DFT results

Compound; Symmetry; Case; Method; Remark; Result
Sn₃TaS₄Se₄; Pm; substitutional Te on the Se site (TeSe) (site 1 of 3), on 1 of 8 sublattice sites; mBEEF; doubtful: it includes the strain energy of another functional's geometry; substitution energy E_sub 0.40 eV
Zn₁₀S₂TeSe₇; C2; intermediate pair; MACE-MPA-0 (machine-learned potential); doubtful: the cell, or its vacuum, may be too small for this result; pair interaction energy (negative = attractive) -0.021 eV
SnZn₆Ag₆; C2/m; neutral missing Zn atom (VZn) (site 2 of 3), 26 atoms/cell; optB88-vdW; -; DOS near EF (about ±0.4 eV) 0.303 states/eV per atom
V₄C₂PS; P6̄m2; substitutional N on the C site (N_C), on 1 of 8 sublattice sites; BEEF-vdW; -; DOS near EF (about ±0.4 eV) 0.679 states/eV per atom
Zr₄C₃O; Cmmm; -; WC; -; DOS near EF (about ±0.4 eV) 0.261 states/eV per atom
Sc2Hf3N4; P-3m1; W substituting for Hf (3-fold site), 1 in 12; r²SCAN+SOC; doubtful: it includes the strain energy of another functional's geometry; substitution energy E_sub 1.43 eV
stannite-type HgCu₂SiTe₄; -; (100) slab, film thickness 15.2 Å; HSE12; -; theoretical lowest direct band-gap energy E_dir 0.745 eV
AgAuSc; P4/mmm; -; HSE12s; -; theoretical energy band gap 0.00 eV
TaCoSi; F-43m; Hf substituting for Ta, 1 in 8; HSE; -; "theoretical width of the largest electronic gap close to EF 1.687 eV; theoretical energy of the lowest unoccupied state relative to the highest occupied state 0.000 eV"
WCa₂SrN₄; Pmn2₁; -; HSE; -; "theoretical width of the largest electronic gap close to EF 3.740 eV; theoretical energy of the lowest unoccupied state relative to the highest occupied state 3.740 eV"
tetragonal lanthanum vanadate; I4₁/amd; substitutional Fe on the vanadium site (Fe_V), on 1 of 6 sublattice sites; r²SCAN; -; "net magnetic moment of the simulation cell (spin only) 3 μ_B; largest atomic spin magnetic moment 2.174 μ_B"
Al₇Ag; P4/mmm; neutral missing Al atom (VAl) (site 1 of 4), 32 atoms/cell; LDA; -; DOS near EF (about ±0.4 eV) 0.378 states/eV per atom
SnAg₂AsSe₄; P1; -; r²SCAN; -; "lattice parameter along the a axis 4.142 Å; b 6.867 Å; c-axis lattice parameter 6.966 Å"
PtZnCaGe₂; I4̄m2; -; GGA-PBEsol; -; volume 18.3 Å³/atom
TaHfN; P4/nmm; -; HSE; -; theoretical energy band gap 0.00 eV
Ir₄Cr; -; (110) film, ~8 Å thick ({210} of the parent cubic lattice), outermost Ir replaced by Au; SCAN+rVV10; doubtful; E_vac − EF 5.19 eV
VTi₅C₃N₃; Pm; -; r²SCAN; -; "lattice parameter along the a axis 4.251 Å; b 4.240 Å; c-axis lattice parameter 6.746 Å"
VAu₂BaSe₄; I222; (001) slab, film thickness 8.3 Å; GGA-PBEsol; -; E_vac − EF 4.81 eV
GaAg₃Au₃; P6₃/m; substitutional Cd on the Ga site (CdGa), on 1 of 4 sublattice sites; BEEF-vdW; -; substitution energy E_sub -0.17 eV
Ru₄SrSb₁₂; Im3̄; substitutional Ga on the Sb site (GaSb), on 1 of 24 sublattice sites; HSE; -; DOS near EF (about ±0.4 eV) 0.266 states/eV per atom
Ca3Pd2Sn3; C2/m; (010) surface, 11.5 Å film; GGA-PBEsol; -; γ_surf 1.16 J/m^2
CoTeS₂; R3̄m; neutral missing Co atom (VCo), relative to the pure elements, supercell of 28 atoms; HSE; doubtful: it includes the strain energy of another functional's geometry; ΔEf 2.32 eV
PdRh₄Ti₅; P4/mmm; -; GGA-PBEsol; without LO-TO splitting; highest-frequency Γ mode without LO–TO splitting 289 cm⁻¹
In₂Sc₆O; Fm3̄m; neutral In self-interstitial (Inᵢ), 36 atoms/cell; LDA; -; DOS near EF (about ±0.4 eV) 1.036 states/eV per atom